zinc-blende GaP [F-43m], Mg on Ga's site, charge -1
functional: DFT-PBEsol
interatomic separation r(Mg-P) for the 4 P atoms closest to Mg: 2.46 Å
radial force constant kr between Mg and each of its 4 nearest P neighbours: 5.6 eV/Å²